Computed values

Formula & Case & Theory & Remark & O 1s binding energy shift without final-state effects, relative to the O average in the defect-free film [eV] & Initial-state O 1s core-level binding energy shift relative to the same atom in the defect-free structure [eV] \\
\hline
InGaZnO$_4$ (amorphous, quench rate = 270 K/ps) & O atom (bonded to 2 In and 1 Zn; 3.05 Å from the defect) at an O vacancy holding two H (charge +2; as one H on metal and a hydroxyl; the missing O was bonded to 3 Zn; nearest metals Zn at 1.8 Å, Zn at 2.2 Å, Zn at 2.5 Å, Zn at 3.2 Å and In at 3.7 Å) & r²SCAN & not checked against measurements; a learned potential made the glass; without the cell's charged background, about 0.2 eV higher per unit of positive charge; with the core hole its sign may differ & -0.14 & 0.09 \\